Calculated properties

SmSc₂O₄Cl (#123)
functional: SOGGA
formation energy from the elements: -3.1 eV/atom

Rb₂MnFeC₆N₆ (#225)
functional: r2SCAN
formation energy from the elements: -0.3 eV/atom

Na₂Ag₂GeSn (#187)
functional: PBEsol
formation energy from the elements: -0.1 eV/atom

Pb₄Si₃ (#160)
functional: LDA
remark: doubtful: it includes the strain energy of another functional's geometry
formation energy from the elements: 0.4 eV/atom

Ti₂TaNb₅ (#131)
functional: PET-MAD-S 1.6 (machine-learned potential)
formation energy from the elements: 0.0 eV/atom

PdAu8 (I4/mmm)
functional: MACE-MPA-0 (machine-learned potential)
formation energy from the elements: 0.0 eV/atom

GaBPAs (#25)
functional: HSE06
formation energy from the elements: -0.2 eV/atom

CuMnZrS₄ (#74)
functional: mBEEF
remark: doubtful: it includes the strain energy of another functional's geometry
formation energy from the elements: -1.1 eV/atom

Ti₄AlGaC₂ (#187)
functional: PBEsol
formation energy from the elements: -0.8 eV/atom

NbMoSe4 (Cmm2)
functional: vdW-DF-cx
remark: doubtful: it includes the strain energy of another functional's geometry
formation energy from the elements: -0.8 eV/atom

Ag₂HgBr₂I₂ (#1)
functional: optB88-vdW
formation energy from the elements: -0.6 eV/atom

Sc₄ZrAu (#123)
functional: r2SCAN
formation energy from the elements: -0.3 eV/atom

VGa₄ (#229)
functional: PBEsol
formation energy from the elements: -0.1 eV/atom

Ni4Sn3Sb (C2/c)
functional: PBEsol
formation energy from the elements: -0.3 eV/atom

Ag₅Ni₃ (#38)
functional: PET-OMat-S (machine-learned potential)
formation energy from the elements: 0.2 eV/atom

SnSi2 (I4/mmm)
functional: PBEsol
formation energy from the elements: 0.3 eV/atom